Calculated properties

When RbNa2As (rubidium sodium arsenide) in Pmmn is calculated with r²SCAN+rVV10, the electron effective mass mn* (density of states) is 0.12 m₀, the effective DOS Nc (T = 300 K) is 1.1e+18 cm^-3, the splitting between the lowest and second-lowest conduction bands is 0.92 eV, the hole effective mass mp* is 1.2 m₀, the hole DOS mass mdh is 3.0 m₀ and the effective density of states at the valence band edge at room temperature is 1.3e+20 cm^-3.
We ran r2SCAN on CuAs2O6 in C2/c (remark: elastically unstable) and found that its elastic constant C44 is 34.9 GPa, its elastic constant C55 is 43.3 GPa, its elastic constant C66 is -17.8 GPa, its elastic constant C15 is 7.5 GPa, its elastic constant C25 is -2.9 GPa and its elastic constant C35 is -8.7 GPa.
When Mo3Cr2MnB4 in Amm2 is calculated with r2SCAN, the atomic volume is 10.2 A^3/atom.
When Co4Ta2O9 in P-3c1 is calculated with r²SCAN+U, the bulk-to-shear modulus ratio is 2.99, the longitudinal wave velocity is 5.88 km/s, the transverse sound velocity is 2.83 km/s, the average acoustic velocity is 3.18 km/s, the Debye temperature θD is 426 K and the κL,min is 1.3 W/mK.
We ran r²SCAN+U on K4CrO4 (potassium chromium oxide) in P-1 and found that its atomic volume is 18.3 A^3/atom.
We ran r²SCAN+rVV10 shifted to the HSE06 gap on LaYBr6 in C2/m and found that its index of refraction along b at a wavelength of 589 nm is 1.90, its principal refractive index at 589 nm (axis inclined 21° to c) is 1.96 and its refractive index n at 37° from [100] (λ = 589 nm) is 1.96.
When beta-silver tetraiodomercurate is calculated with r²SCAN+rVV10 shifted to the HSE06 gap, the computed optical absorption onset relative to Eg is 0.03 eV, the lowest photon energy with direct absorption coefficient α_dir ≥ 10 μm⁻¹ is 2.95 eV, the direct absorption coefficient at 589 nm is 0.00 per μm and the ideal solar conversion efficiency of a 0.5 micron thick PV cell without phonon-assisted absorption is 17.4 %.
We ran r²SCAN+rVV10 on ordered Sn0.75Ge0.25Te in P4/mmm and found that its volume-normalized absorption cross section of a small nanosphere in water (400–700 nm) is 7.4 μm²/μm³ and its volume-normalized absorption cross section of a small nanosphere in water (700–1350 nm) is 1.5 μm²/μm³.